Task: estimate the Stillinger-Weber (force field) result for zinc-blende CdTe in F-43m.
Answer: shear modulus (Hill average) 19.92 GPa, Young's modulus (Hill average) 51.71 GPa, elastic constant C11 63.37 GPa, elastic constant C12 32.25 GPa and elastic constant C44 23.50 GPa
Experimentally, CdTe (F-43m) has a shear modulus of 14.2 GPa, a Young's modulus of 37 GPa (zincblende), a C11 of 53.3 GPa (single crystal, 293 K, ultrasonic), a C12 of 36.5 GPa (cubic, single crystal, 300 K, ultrasonic or resonance frequency) and a C44 of 19.94 GPa (zincblende, 298 K).

Q: What does GGA-PBE give for tetragonal TiZrO4 in #141 (+1% biaxial strain in the (100) plane)?
A: The lattice constant c is 6.493 Å, the density is 4.421 g/cm³, the mean distance to the nearest neighbour is 1.867 Å, the shortest distance from Ti to its first shell of neighbours is 1.813 Å, the longest distance from Ti to its first shell of neighbours is 1.823 Å and the strain normal to the (100) plane is -0.804 %.
In the lab, unstrained TiZrO4 (orthorhombic, Pbcn) shows a density of 5.15 g/cm³ (theoretical density from unit cell).